DFT results

Crystal  Symmetry  System  Functional  Remark  Result
Sc3BC3  P4/mmm  (110) slab, film 11.7 angstroms in thickness  LDA  -  mean density of states in a window of roughly ±0.2 eV centred on E_F 0.271 states/eV per atom
Ti2Ag5 intermetallic  I4/mmm  (110) slab, film 4.1 angstroms in thickness  HSE06  -  mean density of states in a window of roughly ±0.2 eV centred on E_F 0.579 states/eV per atom
strontium scandium phosphide SrScP  -  (100)-cut slab, roughly 10 angstroms thick, using the ordered phase's crystallographic axes, outermost scandium atoms replaced by yttrium  HSE12s+SOC  -  mean density of states in a window of roughly ±0.2 eV centred on E_F 0.535 states/eV per atom
BaAg2Sn2  I4/mmm  -  MS-B86bl  -  mean density of states in a window of roughly ±0.2 eV centred on E_F 0.358 states/eV per atom
ZrBi intermetallic  P4/nmm  (100) slab, film 11.9 angstroms in thickness  r2SCAN  -  mean density of states in a window of roughly ±0.2 eV centred on E_F 0.545 states/eV per atom
Pd4AuIn  C2/m  (010) surface, 3.9 Å film  r²SCAN+SOC  -  mean density of states in a window of roughly ±0.2 eV centred on E_F 0.685 states/eV per atom
hafnium niobium nitride HfNb4N5  I4/m  -  HISS  -  mean density of states in a window of roughly ±0.2 eV centred on E_F 0.244 states/eV per atom
Ca3Mg2Al intermetallic  P4/mmm  (110) slab, film 8.1 angstroms in thickness  mTASK  -  mean density of states in a window of roughly ±0.2 eV centred on E_F 0.589 states/eV per atom
rock-salt SnAs  Fm-3m  -  WC  -  mean density of states in a window of roughly ±0.2 eV centred on E_F 0.328 states/eV per atom; mean carrier speed at the Fermi energy 14.58 10⁵ m/s
Ag3Cu  -  (110) film, about 8 Å thick ({100} on the underlying cubic axes)  HSE06  doubtful  mean density of states in a window of roughly ±0.2 eV centred on E_F 0.298 states/eV per atom
hafnium titanium carbide HfTi2C3  I4/mmm  (100) slab, film 9.4 angstroms in thickness  r2SCAN  -  mean density of states in a window of roughly ±0.2 eV centred on E_F 0.297 states/eV per atom
Mg3Pd3Ga2 intermetallic  Cmcm  (001) slab, film 13.1 angstroms in thickness  PBEsol  -  mean density of states in a window of roughly ±0.2 eV centred on E_F 0.355 states/eV per atom